Computed values

[r2SCAN+rVV10 on r2SCAN geometries] extra Au atom in amorphous fluorosilicate glass (SiOF) with 7% F, average of the lowest-energy sites of the cells (remark: not checked against measurements; the glass is a bond-switching model; charge or spin leaves the guest in some cells; an electronic state is unsure; inside a band): transition level above valence band (+3/+2) = -1.68 eV
[HSE06] cubic In₂O₃, Os_In, 6-fold O-coordinated In site, mean distance 2.18 Å, total magnetic moment 2 μB for q = +3 and 3 μB for q = +2, metastable configuration for q = +3 (remark: the host itself traps this carrier about as well): transition level above valence band (+3/+2) = 0.32 eV, transition level below conduction band (+3/+2) = 2.29 eV
[DD-RSH-CAM] zircon-type HfSiO₄, Re_Hf (remark: spin-orbit coupling matters here, and is left out; less sure for a partly filled d or f shell): transition level above valence band (+3/+2) = 1.37 eV, transition level below conduction band (+3/+2) = 7.52 eV, transition level above valence band (+2/+1) = 2.66 eV, transition level below conduction band (+2/+1) = 6.23 eV, transition level above valence band (+1/0) = 3.74 eV, transition level below conduction band (+1/0) = 5.15 eV
[DD-RSH-CAM] Al₇BN₈ (#8), Coᵢ, alloy with ordered site occupancies (remark: a lower state may be missing; less sure for a partly filled d or f shell; this method missed its lab check): transition level above valence band (+2/+1) = 2.00 eV, transition level below conduction band (+2/+1) = 3.90 eV, transition level above valence band (+1/0) = 4.06 eV, transition level below conduction band (+1/0) = 1.83 eV
[HSE06] cristobalite-like GeSe₂ (#122), Bᵢ (remark: a lower state may be missing; the host's gap may be too narrow; this method missed its lab check): transition level above valence band (-1/-3) = 2.10 eV, transition level below conduction band (-1/-3) = 0.35 eV
[HSE06] monoclinic HfO2 (P21/c), Sn on Hf's site next to interstitial H, net spin 1 μB at charge 0 and 0 μB at charge -1, in a metastable form at charge 0 (remark: one charge is never the lowest (negative U); it has rearranged away from the named sites): transition level above valence band (0/-1) = 2.62 eV, transition level below conduction band (0/-1) = 3.10 eV
[HSE06] Si, Ge_Si-Nᵢ, spin state with total moment 0 μB for defect charge +1 and 1 μB for defect charge 0: transition level above valence band (+1/0) = 0.51 eV, transition level below conduction band (+1/0) = 0.63 eV
[HISS] alpha-Al₂O₃ (#167), C_O-V_O, spin state with total moment 1 μB for defect charge +3 and 0 μB for defect charge +2 (remark: it has rearranged away from the named sites; one charge is never the lowest (negative U); this method missed its lab check): transition level above valence band (+3/+2) = 2.85 eV, transition level below conduction band (+3/+2) = 6.60 eV
[r2SCAN+rVV10 with HSE06 band edges] ordered Mg₀.₅Zn₀.₅Se (#115), Oᵢ, alloy with ordered site occupancies (remark: a lower state may be missing; the host's gap may be too narrow): transition level above valence band (+1/0) = 0.26 eV, transition level below conduction band (+1/0) = 2.69 eV, transition level above valence band (0/-2) = 1.84 eV, transition level below conduction band (0/-2) = 1.10 eV
[dielectric-dependent range-separated hybrid r2SCAN] adsorbed W atom on free-standing monolayer 2H-WSe₂ under 2% biaxial compressive strain (remark: the same atoms are lower as another defect; a charge is only barely stable; such values missed their lab check): transition level above valence band (0/-1) = 2.55 eV, transition level below conduction band (0/-1) = 0.12 eV, transition level relative to the vacuum level (0/-1) = -3.15 eV
[PBEsol on r2SCAN geometries] Co_i in amorphous Ge₂As₃Se₅, average of the lowest-energy sites of the cells (remark: not checked against measurements; a learned potential made the glass; the guest binds to a flaw of the glass in some cells; charge or spin leaves the guest in some cells; inside a band): transition level above valence band (+3/+2) = -0.38 eV
[r2SCAN] diamond (C), Cl_C, spin state with total moment 2 μB for defect charge +1 and 3 μB for defect charge 0 (remark: the spin is unsure; this method missed its lab check): transition level above valence band (+1/0) = 2.08 eV, transition level below conduction band (+1/0) = 2.28 eV
[r2SCAN] β-Ga₂O₃ (#12), Sn_Ga-V_O, mean bond lengths 1.84 Å to the 4 O neighbours of the Ga site and 1.91 Å to the 3 Ga neighbours of the O site, net magnetization 1 μB at charge +2 and 0 μB at charge +1, metastable configuration of charge +2 (remark: one charge is never the lowest (negative U); the pair isn't bound at some charges; this method missed its lab check): transition level above valence band (+2/+1) = 0.35 eV, transition level below conduction band (+2/+1) = 2.67 eV
[DD-RSH-CAM] stibnite Sb₂S₃ (#62), Er_Sb, at the 4c position, 5 × S at ⟨d⟩ = 2.70 Å (remark: a lower state may be missing; the carriers may be the host's own; 4f levels left out): transition level above valence band (+2/0) = 0.43 eV, transition level below conduction band (+2/0) = 1.39 eV, transition level above valence band (0/-2) = 1.46 eV, transition level below conduction band (0/-2) = 0.35 eV
[HSE06] ZnSe, Seᵢ, lowest-energy structure taken separately for each charge (remark: not checked against measurements): transition level above valence band (+1/0) = 0.42 eV, pressure coefficient of the transition level's height above the valence band (+1/0) = -23 meV/GPa, pressure coefficient of the transition level's depth below the conduction band (+1/0) = 95 meV/GPa
[DD-r2SCAN] zircon (ZrSiO₄), V_O, μ_tot(q = -1) = 1 μB, μ_tot(q = -2) = 0 μB, q = -1 in a metastable atomic configuration (remark: the spin is unsure; a lower electronic state was found): transition level above valence band (-1/-2) = 6.73 eV, transition level below conduction band (-1/-2) = 0.95 eV